DFT results

hexagonal SrAgAs [#194] was studied in DFT-r2SCAN, where its G-modulus equals 35 GPa and its modulus of elasticity equals 87 GPa.

Within the study of doping limits (r2SCAN, against HSE06's band edges), cubic Y2O3 [Ia-3] is found to have a p-type doping limit above the VBM of 0.64 eV and a depth of the n-type pinning level below the bottom of the conduction band of 0.02 eV.

rhombohedral CaSnSe₂ [#166] was studied in r2SCAN+rVV10, where its mean atomic volume equals 26.8 Å3/atom.

monoclinic In₃AsSe₆ [#8] was studied in DFT-r2SCAN, where its mean atomic volume equals 27.8 Å3/atom.

Within r2SCAN+rVV10, C6Te2F12 [P21/c] is found to have a density of 3.37 g/cm3, an E_hull (compound itself excluded from the hull) of 325 meV/atom and an E_coh of 4.42 eV per atom.

Within derived from HSE06, and from the study of doping limits (r2SCAN+rVV10, against HSE06's band edges), zinc-blende ZnS is found to have a separation of the n-type and p-type Fermi-level pinning energies of 3.64 eV.

Within DFT-HSE06, palmierite-type Ba₃Nb₂O₈ is found to have a calculated smallest direct gap of 6.22 eV.

An Y substitutional on Nb in triclinic NbSe₂Cl₂ [#2] was studied in the study of a defect (r2SCAN+rVV10, against HSE06's band edges), where its defect formation energy E_f (EF at midgap, most favorable chemical potentials) equals 1.28 eV.

6H-BaFeO₃(101̄1) was studied in DFT-r2SCAN, where its surface energy equals 0.94 J m-2.

rhombohedral Sc₄GeS₂(011̄5) [#166] was studied in DFT-r2SCAN, where its surface energy equals 0.71 J m-2.

orthorhombic Ba₂GeSe₄ [#40] was studied in DFT-HSE06, where its calculated smallest direct gap equals 2.91 eV and its calculated electronic band gap Eg with SOC included equals 2.60 eV.

Within r2SCAN+rVV10, cubic IrAsSe [#198] is found to have a mean atomic volume of 17.6 Å3/atom.

A Na substitutional on Ca in CF-type monocalcium aluminate was studied in r2SCAN, against HSE06's band edges, where its defect acceptor level above the valence band edge equals 1.26 eV and its ionisation energy of the defect's deepest level with respect to the closer band edge equals 1.26 eV.

Y3InO6 [P1] was studied in DD-r2SCANH with spin-orbit coupling, where its DD-r2SCANH minimum direct gap minus fundamental gap equals 0.25 eV.

Within DFT-HSE06, trigonal Cd₂SeS [#156] is found to have a calculated smallest direct gap of 1.69 eV, a calculated electronic band gap Eg with SOC included of 1.57 eV, a density of 5.13 g/cm3 and an E_hull (compound itself excluded from the hull) of 8 meV/atom.

alpha-Sr₂Cu(BO₃)₂ was studied in DFT-r2SCAN, where its K0 equals 86 GPa.

Within DFT-r2SCAN, hexagonal ScNiSn [#190] is found to have a density of 7.01 g/cm3, an E_hull (compound itself excluded from the hull) of -4 meV/atom, an E_coh of 4.63 eV per atom and a N(EF) of 0.38 per eV per atom.

cubic ruthenium diselenide (RuSe₂) [#205] was studied in DFT-HSE06, where its calculated smallest direct gap equals 1.41 eV.

rhombohedral Ba₂LaPd₉(0001) [#166] was studied in DFT-r2SCAN, where its work function Φ equals 2.21 eV.

orthorhombic Ni₂Pd(031) [#71] was studied in DFT-r2SCAN, where its work function Φ equals 4.72 eV.

Within DFT-r2SCAN, PdBe3Cd4Sn8P16 [I-4] is found to have a G-modulus of 30 GPa and a modulus of elasticity of 79 GPa.

Within DFT-r2SCAN, cubic ScIr₃B [#221] is found to have a heat of formation of -0.70 eV per atom.

B19 MoRh(100) (slab: large) was studied in RPBE, where its DFT-RPBE adsorption energy E_ads of H equals -0.69 eV.

Within DFT-HSE06, monoclinic Mg₂Cd₂Te₃Se [#8] is found to have a calculated smallest direct gap of 2.13 eV and a calculated electronic band gap Eg with SOC included of 1.89 eV.